Computed values

Crystal & System & Method & Remark & Result \\
\hline
bond scission in CH$_{3}$OH* to give CH$_{3}$* and OH* on ZrSi$_{2}$(021) with Si termination (axis convention c < a < b) & - & RPBE//rev-vdW-DF2 & not checked against measurements & reaction energy for separately adsorbed reactants and products -2.05 eV \\
SiH$_{3}$CH$_{3}$(ads) → SiH$_{2}$CH$_{3}$(ads) + H(ads) on Si-terminated NiSi$_{2}$(111), CH$_{3}$-precovered at 5.2 nm⁻² & surface cell area 1.15 nm² & RPBE//rev-vdW-DF2 & not checked against measurements & reaction energy for separately adsorbed reactants and products -0.07 eV \\
reaction cyclo[C(CH3)CH2CH2CHCH]* → MeCpH* + H* on Al-terminated D023-ZrAl3(110) & MeCpH: 1-methylcyclopentadiene & r²SCAN+rVV10//rev-vdW-DF2 & not checked against measurements & reaction energy for separately adsorbed reactants and products 0.41 eV \\
reaction dmap* → CH3CHCH2N(CH3)CH3* + O* on Ni/Si-terminated NiSi(010) (axes b < a < c) & dmap: 1-dimethylamino-2-propoxide & optB88-vdW//rev-vdW-DF2 & not checked against measurements & reaction energy for separately adsorbed reactants and products -1.22 eV \\
HCOOH* dissociation to HCOO* + H* on CO/Ir(111) with 3.9 CO species/nm² & surface cell area 1.03 nm² & rev-vdW-DF2 & not checked against measurements & reaction energy for separately adsorbed reactants and products -0.43 eV \\
the reaction CH* → C* + H* on Al/Co-terminated CoAl(110) & - & r²SCAN+rVV10//rev-vdW-DF2 & not checked against measurements; the slab's lower magnetic state isn't used & reaction energy for separately adsorbed reactants and products -0.25 eV \\
surface reaction BH$_{3}$_ads → BH$_{2}$_ads + H_ads on Rh(111) with 11.9 × 10¹⁴ cm⁻² of preadsorbed F & surface cell area 1.01 nm² & optB88-vdW//rev-vdW-DF2 & not checked against measurements & reaction energy for separately adsorbed reactants and products 0.24 eV \\
dissociation of cyclo[C(CH$_{3}$)CH$_{2}$CH$_{2}$CH$_{2}$CH$_{2}$]* into cyclo[C(CH$_{3}$)CH$_{2}$CH$_{2}$CH$_{2}$CH]* and H* on Sc/Si-terminated ScSi(010) (c < a < b setting) & - & RPBE//rev-vdW-DF2 & not checked against measurements & reaction energy for separately adsorbed reactants and products 0.13 eV \\
clean InP(110) surface & etch step (*Br)(*P)InBr2 → the surface without it + InBr3(g) (InBr3 leaving; once the site has reacted with 3 Br2), 1.47 nm² surface cell & HSE06-D3(BJ)//r²SCAN+rVV10 & not checked against measurements & reaction energy to the separated products 1.78 eV; energy to desorb the gaseous product 2.28 eV \\
formation of SiH$_{3}$SiHSiH$_{3}$* and H* from Si$_{3}$H$_{8}$* on the Co/Si-terminated CoSi(100) slab with PF$_{3}$ preadsorbed at a surface density of 4.3 nm⁻² & surface cell area 1.17 nm² & r²SCAN+rVV10//rev-vdW-DF2 & not checked against measurements; an adsorbate has partly split; the slab's lower magnetic state isn't used & reaction energy for separately adsorbed reactants and products -0.12 eV \\
OH-functionalized amorphous SiO$_{2}$ (4.1 groups/nm²) & reaction (O)2ZrCl2* + H2O → (O)2ZrCl(OH)* + HCl (co-reactant's ligand exchange; following O-H* + ZrCl4 → O-ZrCl3* + HCl and then O-H* + O-ZrCl3* → (O)2ZrCl2* + HCl; the grafted Zr is bonded to two O and one OH of the surface), 1.45 nm² supercell & HSE06-D3(BJ)//r²SCAN+rVV10 & not checked against measurements; one patch of a glass that a learned potential made & reaction energy from separated reactants to separated products 0.41 eV; E(separated products) − E(separated reactants) at the best site found 0.31 eV; ΔE (separated reactants → adsorbed products, before desorption) -0.09 eV; energy of desorption of the volatile reaction product 0.50 eV \\
otherwise adsorbate-free Si(001)(2×1) whose topmost atomic layer is Ge & reaction BCl* → B* + Cl* (decomposition of an adsorbed fragment; the group's Cl moves to a surface Ge atom that is two bonds from its site) bridging the two atoms of one dimer (Ge and Ge), 2.36 nm² supercell & r²SCAN+rVV10 & not checked against measurements; a state with two lone dangling bonds may have a lower, spin-polarized form; the reference surface isn't in its lowest form & ΔE 0.94 eV \\
cleavage reaction N$_{2}$H$_{4}$(a) → 2 NH$_{2}$(a) on the C$_{6}$H$_{6}$-covered Mo(110) facet (1.1 C$_{6}$H$_{6}$ per square nanometre) & surface cell area 1.75 nm² & r²SCAN+rVV10//rev-vdW-DF2 & not checked against measurements & reaction energy for separately adsorbed reactants and products -2.89 eV \\
InF$_{3}$ (01$\bar{1}$2) & ligand transfer F* + BCl3 → Cl* + BFCl2, which hands Cl to a top In atom (originally bonded to 6 F; already with 2 Cl in place of as many F), 1.17 nm² surface cell & ωB97M-V//r²SCAN+rVV10 & not checked against measurements; other bonds change too; the product has a lower form & reaction energy from the separated reactants to the separated products -0.03 eV; energy to desorb the gaseous product 1.23 eV \\
AlClI$_{3}$* dissociating to AlClI$_{2}$* + I* on Al/Cu-terminated η2-CuAl(001) (b < c < a) & - & RPBE//rev-vdW-DF2 & this method puts whole depositions too far uphill & reaction energy for separately adsorbed reactants and products -0.40 eV \\
amorphous La2Si2O7 & reaction Si-O + H2 → Si-H + H-O of one molecule with one Si-O bond, mean over 3 typical bonds & PBE0-D3(BJ) on r²SCAN+rVV10 geometries & the same calculation in r2SCAN+rVV10 missed its lab check on reaction energies; a learned potential made the glass; the search is unsure in glasses with a metal; at some sites the attacked bond doesn't fully break & product-state energy with the free molecule plus empty glass as the zero of energy (negative = more stable) 1.45 eV \\
adsorbate-free α-Al$_{2}$O$_{3}$(0001) surface & reaction WF5* → WF4* + F* (further dissociation; following WF6 → WF5* + F*; the grafted W is bonded to three O of the surface), 1.37 nm² surface cell & rev-vdW-DF2//r²SCAN+rVV10 & not checked against measurements; the starting surface has a lower form & reaction energy ΔE -0.45 eV; energy of reaction to the product, lowest-energy site found -1.11 eV \\
amorphous SiBCN containing 8 atomic percent hydrogen (modeled as Si$_{28}$B$_{24}$N$_{54}$C$_{8}$H$_{10}$) & reaction Si-N + CH3OH → Si-OCH3 + H-N of one molecule with one Si-N bond, at one 1.77 Å bond picked for a low transition state, with the attacked Si bonded to 3 N and 1 C, and the leaving N to 1 H, 1 B and 1 Si at angles of 108° and 146° to the bond & r²SCAN+rVV10 & this method missed its lab check on reaction energies; the glass is a bond-switching model; other bonds change too; this glass's gap and easiest reactions may be those of defects & product-state energy with the free molecule plus empty glass as the zero of energy (negative = more stable) -1.69 eV \\
GaN(0001), with three Cl for every four top Ga atoms & etch step *GaCl2 + *N + HF(g) + H2O(g) → *GaCl2-F + *N-H + H2O(g), where F is shared with Ga (HF splitting its H-F bond over GaCl2 and N, with H2O as the proton's relay), 1.05 nm² cell & rev-vdW-DF2//r²SCAN+rVV10 & not checked against measurements; other bonds change too; the polar slab has an unscreened field; the product isn't quite the equation's & reaction energy from the separated reactants to the separated products 0.58 eV; reaction energy before product desorption, relative to the separated reactants -0.17 eV; energy to desorb the gaseous product 0.75 eV \\
reaction AlH(CH3)2* → AlH(CH3)* + CH3* on Al-terminated RuAl(100) precovered with 1.9 tmm per nm² & 1.07 nm² cell, tmm: trimethylenemethane & optB88-vdW//rev-vdW-DF2 & this method puts whole depositions too far uphill & reaction energy for separately adsorbed reactants and products 0.39 eV \\
amorphous silicon oxyfluoride (SiOF) whose F atomic fraction is 7% (represented by Si$_{36}$F$_{8}$O$_{68}$) & reaction Si-O + HBr → Si-Br + H-O of one molecule with one Si-O bond, attack on Si bonded to 4 O, cleaving one typical 1.62 Å bond to O that bridges 2 Si at 150° & rev-vdW-DF2 on r²SCAN+rVV10 geometries & the same calculation in r2SCAN+rVV10 missed its lab check on reaction energies; the glass is a bond-switching model & product-state energy with the free molecule plus empty glass as the zero of energy (negative = more stable) 1.04 eV \\
the reaction Ti(CH3CH(CH3)O)4* → Ti(CH3CH(CH3)O)3(CH3C(CH3)O)* + H* on Si-terminated C54-TiSi2(111) & - & optB88-vdW//rev-vdW-DF2 & this method puts whole depositions too far uphill & reaction energy for separately adsorbed reactants and products 0.69 eV \\
the reaction P(CH3)3* → P(CH3)2* + CH3* on Al/Cu-terminated θ-CuAl2(101) & - & optB88-vdW//rev-vdW-DF2 & not checked against measurements & reaction energy for separately adsorbed reactants and products -0.10 eV \\
CHNHC(a) → CHNC(a) + H(a) on CoSi$_{2}$(110)-Co/Si & - & r²SCAN+rVV10//rev-vdW-DF2 & not checked against measurements & reaction energy for separately adsorbed reactants and products 0.14 eV \\